First-principles data

1. HfSn2S5Se (Cm), -3% uniaxial strain along [001]: optB88-vdW E_strained − E_unstrained 2.674 meV atom⁻¹, σ (uniaxial, tension positive) -1.296 GPa
2. Sn₂ZrF₈ (C2/m), +2.4% (001) biaxial strain, out-of-plane dimension fixed: rVV10 E_strained − E_unstrained 5.940 meV atom⁻¹, average in-plane stress (σxx + σyy)/2 (tensile > 0) 2.224 GPa